Simulation summary

formula	space group	theory	result
Pb3O2(SO3)	Cmc2_1, orthorhombic	r2SCAN+rVV10	oxygen 2p occupation number per atom 4.9; oxygen 2p band centre (filled states only, valence band top at zero) -3.21 eV
MgAg2Ga	P4/mmm, tetragonal	r2SCAN	silver 4d occupation number per atom 9.8; centroid of the occupied Ag 4d PDOS (E_F = 0) -5.44 eV; gallium 4s occupation number per atom 1.6; centroid of the occupied Ga 4s PDOS (E_F = 0) -6.33 eV; gallium 4p occupation number per atom 2.9; centroid of the occupied Ga 4p PDOS (E_F = 0) -3.15 eV
C10H10Fe2O6Se2Sn	P-1	r2SCAN+rVV10	selenium 4p occupation number per atom 4.1; selenium 4p band centre (filled states only, valence band top at zero) -2.38 eV
C12H24Br8Fe3N24	P-3, trigonal	r2SCAN+rVV10	iron 3d occupation number per atom 6.2; iron 3d band centre (filled states only, valence band top at zero) -3.53 eV; carbon 2p occupation number per atom 2.7; carbon 2p band centre (filled states only, valence band top at zero) -6.41 eV; nitrogen 2p occupation number per atom 2.8; nitrogen 2p band centre (filled states only, valence band top at zero) -5.29 eV
Ca2ZnPtO6	P2_1/c, monoclinic	r2SCAN	zinc 3d occupation number per atom 9.9; centroid of the occupied Zn 3d PDOS (E_F = 0) -4.86 eV; platinum 5d occupation number per atom 7.1; centroid of the occupied Pt 5d PDOS (E_F = 0) -5.07 eV; oxygen 2p occupation number per atom 5.1; centroid of the occupied O 2p PDOS (E_F = 0) -2.65 eV
Ir6ZnGa5	Cmmm, orthorhombic	r2SCAN	iridium 5d occupation number per atom 8.2; centroid of the occupied Ir 5d PDOS (E_F = 0) -3.51 eV; zinc 3d occupation number per atom 10; centroid of the occupied Zn 3d PDOS (E_F = 0) -7.75 eV; gallium 4s occupation number per atom 1.0; centroid of the occupied Ga 4s PDOS (E_F = 0) -8.70 eV
Ba3ZrRuO7	I4mm, tetragonal	r2SCAN	barium 5p occupation number per atom 5.9; centroid of the occupied Ba 5p PDOS (E_F = 0) -12.43 eV; zirconium 4d occupation number per atom 1.8; centroid of the occupied Zr 4d PDOS (E_F = 0) -4.60 eV; ruthenium 4d occupation number per atom 5.9; centroid of the occupied Ru 4d PDOS (E_F = 0) -3.95 eV
K2LiCoCl6	P-3m1, trigonal	r2SCAN+U+rVV10	potassium 3p occupation number per atom 6.0; potassium 3p band centre (filled states only, valence band top at zero) -11.68 eV; cobalt 3d occupation number per atom 7.4; cobalt 3d band centre (filled states only, valence band top at zero) -2.07 eV; chlorine 3p occupation number per atom 5.6; chlorine 3p band centre (filled states only, valence band top at zero) -1.73 eV
Sc12GaAl3	P4/mmm	r2SCAN	scandium 3d occupation number per atom 1.9; centroid of the occupied Sc 3d PDOS (E_F = 0) -1.10 eV; gallium 4s occupation number per atom 1.3; centroid of the occupied Ga 4s PDOS (E_F = 0) -6.37 eV; gallium 4p occupation number per atom 2.9; centroid of the occupied Ga 4p PDOS (E_F = 0) -1.89 eV
AgIn	C2/m, monoclinic	r2SCAN	silver 4d occupation number per atom 9.8; centroid of the occupied Ag 4d PDOS (E_F = 0) -5.17 eV; indium 5s occupation number per atom 1.3; centroid of the occupied In 5s PDOS (E_F = 0) -5.50 eV; indium 5p occupation number per atom 2.2; centroid of the occupied In 5p PDOS (E_F = 0) -3.47 eV
RbTl4F12	Im-3m, cubic	r2SCAN	fluorine 2p occupation number per atom 5.6; centroid of the occupied F 2p PDOS (E_F = 0) -4.44 eV
Mn2CoGa	Imm2, orthorhombic	r2SCAN	gallium 4p occupation number per atom 2.8; centroid of the occupied Ga 4p PDOS (E_F = 0) -3.80 eV
RaBiO2Br	Cmcm, orthorhombic	r2SCAN+rVV10	bismuth 6s occupation number per atom 1.6; bismuth 6s band centre (filled states only, valence band top at zero) -8.26 eV; bismuth 6p occupation number per atom 1.5; bismuth 6p band centre (filled states only, valence band top at zero) -2.93 eV; oxygen 2p occupation number per atom 5.1; oxygen 2p band centre (filled states only, valence band top at zero) -1.90 eV
Ba2MnInSe5	Cmc2_1, orthorhombic	r2SCAN+rVV10	barium 5p occupation number per atom 6.0; centroid of the occupied Ba 5p PDOS (E_F = 0) -12.30 eV; manganese 3d occupation number per atom 5.3; centroid of the occupied Mn 3d PDOS (E_F = 0) -2.93 eV; indium 5s occupation number per atom 1.0; centroid of the occupied In 5s PDOS (E_F = 0) -5.66 eV
Ni3Rh4	Immm, orthorhombic	r2SCAN	nickel 3d occupation number per atom 8.7; centroid of the occupied Ni 3d PDOS (E_F = 0) -2.26 eV; rhodium 4d occupation number per atom 8.2; centroid of the occupied Rh 4d PDOS (E_F = 0) -3.04 eV
LaScMgZn	P4mm	r2SCAN	lanthanum 5d occupation number per atom 2.8; centroid of the occupied La 5d PDOS (E_F = 0) -1.28 eV; lanthanum 4f occupation number per atom 0.1; centroid of the occupied La 4f PDOS (E_F = 0) -0.79 eV; scandium 3d occupation number per atom 2.1; centroid of the occupied Sc 3d PDOS (E_F = 0) -1.19 eV
CoRh2Ga3	P4/mmm, tetragonal	r2SCAN	cobalt 3d occupation number per atom 8.0; centroid of the occupied Co 3d PDOS (E_F = 0) -2.11 eV; rhodium 4d occupation number per atom 8.4; centroid of the occupied Rh 4d PDOS (E_F = 0) -3.10 eV; gallium 4s occupation number per atom 1.0; centroid of the occupied Ga 4s PDOS (E_F = 0) -8.11 eV
SrLa2Co	R-3m, rhombohedral	r2SCAN	lanthanum 5d occupation number per atom 2.3; centroid of the occupied La 5d PDOS (E_F = 0) -1.57 eV; lanthanum 4f occupation number per atom 0.2; centroid of the occupied La 4f PDOS (E_F = 0) -1.37 eV; cobalt 3d occupation number per atom 8.0; centroid of the occupied Co 3d PDOS (E_F = 0) -1.55 eV
C13H7Cl2F4Hg2NO2	P2_1, monoclinic	r2SCAN+rVV10	nitrogen 2p occupation number per atom 1.9; nitrogen 2p band centre (filled states only, valence band top at zero) -7.61 eV; hydrogen 1s occupation number per atom 0.7; hydrogen 1s band centre (filled states only, valence band top at zero) -5.12 eV; mercury 5d occupation number per atom 9.8; mercury 5d band centre (filled states only, valence band top at zero) -5.52 eV
ScZr2Sb2	P4/mbm, tetragonal	r2SCAN	antimony 5p occupation number per atom 3.7; centroid of the occupied Sb 5p PDOS (E_F = 0) -3.59 eV
Ho3Pd4Ge4	Immm	r2SCAN	holmium 5d occupation number per atom 2.1; centroid of the occupied Ho 5d PDOS (E_F = 0) -2.74 eV; palladium 4d occupation number per atom 9.2; centroid of the occupied Pd 4d PDOS (E_F = 0) -3.59 eV; germanium 4s occupation number per atom 1.3; centroid of the occupied Ge 4s PDOS (E_F = 0) -9.05 eV
AgC4PN4F2	Pbcm	r2SCAN	nitrogen 2p occupation number per atom 3.5; nitrogen 2p band centre (filled states only, valence band top at zero) -3.59 eV; fluorine 2p occupation number per atom 5.4; fluorine 2p band centre (filled states only, valence band top at zero) -5.14 eV
ScNi2Ge2	P4/nmm, tetragonal	r2SCAN	germanium 4p occupation number per atom 3.2; centroid of the occupied Ge 4p PDOS (E_F = 0) -3.87 eV
Cs6Au2H3Cl	C2/m, monoclinic	r2SCAN+rVV10	chlorine 3p occupation number per atom 5.8; chlorine 3p band centre (filled states only, valence band top at zero) -3.81 eV
Bi4CoFe3O8(AsO4)4	P-1, triclinic	r2SCAN+U	iron 3d occupation number per atom 5.6; centroid of the occupied Fe 3d PDOS (E_F = 0) -6.22 eV; arsenic 4s occupation number per atom 0.5; centroid of the occupied As 4s PDOS (E_F = 0) -9.54 eV; arsenic 4p occupation number per atom 1.2; centroid of the occupied As 4p PDOS (E_F = 0) -5.70 eV
moskvinite-(Y) (KNa2YSi6O15)	-	r2SCAN	potassium 3p occupation number per atom 6.0; potassium 3p band centre (filled states only, valence band top at zero) -11.29 eV; yttrium 4d occupation number per atom 1.1; yttrium 4d band centre (filled states only, valence band top at zero) -2.29 eV; silicon 3p occupation number per atom 0.9; silicon 3p band centre (filled states only, valence band top at zero) -4.37 eV
YRh3As	I4mm, tetragonal	r2SCAN	yttrium 4d occupation number per atom 1.9; centroid of the occupied Y 4d PDOS (E_F = 0) -2.51 eV; rhodium 4d occupation number per atom 8.3; centroid of the occupied Rh 4d PDOS (E_F = 0) -2.44 eV; arsenic 4s occupation number per atom 1.5; centroid of the occupied As 4s PDOS (E_F = 0) -12.39 eV
Ca4SmO(BO3)3	Cm	r2SCAN	samarium 5d occupation number per atom 1.2; samarium 5d band centre (filled states only, valence band top at zero) -2.28 eV; boron 2p occupation number per atom 1.1; boron 2p band centre (filled states only, valence band top at zero) -4.14 eV; oxygen 2p occupation number per atom 5.1; oxygen 2p band centre (filled states only, valence band top at zero) -2.30 eV
FeNi2Rh	I-4m2, tetragonal	r2SCAN	iron 3d occupation number per atom 6.5; centroid of the occupied Fe 3d PDOS (E_F = 0) -3.35 eV; nickel 3d occupation number per atom 8.8; centroid of the occupied Ni 3d PDOS (E_F = 0) -2.26 eV; rhodium 4d occupation number per atom 8.4; centroid of the occupied Rh 4d PDOS (E_F = 0) -2.93 eV
Ca3Cr2Si3O12	Ia-3d	r2SCAN+U	chromium 3d occupation number per atom 4.1; chromium 3d band centre (filled states only, valence band top at zero) -2.06 eV; silicon 3p occupation number per atom 0.9; silicon 3p band centre (filled states only, valence band top at zero) -4.86 eV; oxygen 2p occupation number per atom 5.2; oxygen 2p band centre (filled states only, valence band top at zero) -3.22 eV
La12Sn5S28	P1	r2SCAN+rVV10	lanthanum 5d occupation number per atom 1.7; lanthanum 4f occupation number per atom 0.2; lanthanum 4f band centre (filled states only, valence band top at zero) -1.32 eV; tin 5s occupation number per atom 1.1; tin 5s band centre (filled states only, valence band top at zero) -8.18 eV; tin 5p occupation number per atom 2.0
BaCuSbSe3	Pbam, orthorhombic	r2SCAN+rVV10	barium 5p occupation number per atom 6.0; barium 5p band centre (filled states only, valence band top at zero) -12.95 eV; copper 3d occupation number per atom 9.8; copper 3d band centre (filled states only, valence band top at zero) -1.61 eV; antimony 5s occupation number per atom 1.8; antimony 5s band centre (filled states only, valence band top at zero) -8.99 eV